{"formula": "monoclinic ScAl7N8", "sg": "Cm, #8", "case": "nickel replacing scandium, an ordered alloy", "xc": "HSE06", "r_min(Ni–N), charge state q = +1 [Å]": 1.88, "off-center displacement of Ni (charge state +1) [Å]": 0.02, "r_min(Ni–N), charge state q = 0 [Å]": 1.92, "off-center displacement of Ni (charge state 0) [Å]": 0.05, "r_min(Ni–N), charge state q = -1 [Å]": 2.00, "off-center displacement of Ni (charge state -1) [Å]": 0.05}